Calculated properties

We ran PBE on monoclinic Al1 Lu4 Nb1 O10 in Cc (-1.2% biaxial strain in the (100) plane) (remark: doubtful) and found that its mean electron mass is 7.67 m_e.

We ran r²SCAN+D4 on Mg2CdZnTe4 in Cm and found that its mean electron mass is 0.17 m_e.

When pyrochlore Pb2Ta2O7 in Fd-3m is calculated with PBE, the mean electron mass is 1.02 m_e.

When a two-dimensional crystal of S1 Sb6 Se4 Te4 is calculated with LDA, the mean electron mass is 0.10 m_e.

We ran PBEsol on rhombohedral Al1 In1 O3 in R3m (-1% biaxial strain in the (11-20) plane) and found that its mean electron mass is 0.26 m_e.

We ran GLLB-SC on KCaCO3F in P-6m2 and found that its mean electron mass is 0.65 m_e.

When Sr2ZnS3 in Pnma (+2.4% biaxial strain in the (001) plane) is calculated with PBE, the mean electron mass is 0.37 m_e.

We ran r2SCAN on rhombohedral Ga1 N4 Sc2 Y1 in R-3m and found that its mean electron mass is 0.35 m_e.

When monoclinic Cd4 Hg1 S6 Zn1 in Cm (at 4 GPa) is calculated with GLLB-SC, the mean electron mass is 0.16 m_e.

When rhombohedral Ge1 Mg1 O6 Sn1 Zn1 in R3 (at 4 GPa) is calculated with PBEsol, the mean electron mass is 0.26 m_e.

We ran r2SCAN on cubic perovskite YAlO3 and found that its mean electron mass is 0.47 m_e.

When BeZnS2 in P3m1 is calculated with AM05, the mean electron mass is 0.46 m_e.

When CuAlTi2O6 in R3 (-0.75% biaxial strain in the (0001) plane) is calculated with r2SCAN (remark: doubtful), the mean electron mass is 3.13 m_e.

When tetragonal Br2 Cl1 Cs1 Pb1 in P4/mmm (+1.6% biaxial strain in the (100) plane) is calculated with WC, the mean electron mass is 0.21 m_e.

We ran r2SCAN on Ba2TiSnO6 in Amm2 and found that its mean electron mass is 0.43 m_e.

We ran GLLB-SC on PbZnSSe in P3m1 and found that its mean electron mass is 0.88 m_e.